Computed values

diamond cubic silicon (space group Fd-3m, No. 227), defect pair of a substitutional platinum atom and a fluorine interstitial defect, charge 0, spin 1/2, about Cs symmetry, nucleus: Pt with 4 Si at 2.25 to 2.35 Å, part of the defect and with the most spin | r2SCAN on HSE06 geometries (remark: transition-metal guests' couplings missed their lab check; sensitive to the k-mesh; much of the isotropic part may be the PAW potential's error; the orbital term is left out, and may be large; in a test radical the isotropic part was over 25% off the all-electron value) | A$_{iso}$(¹⁹⁵Pt): -477 MHz